Simulation summary

| Compound | Symmetry | Case | Functional | Formation energy [eV] |
|---|---|---|---|---|
| wurtzite MgTe | P63mc | neutral Te vacancy, 36-atom cell, Mg-rich | GGA-PBE | 1.9 |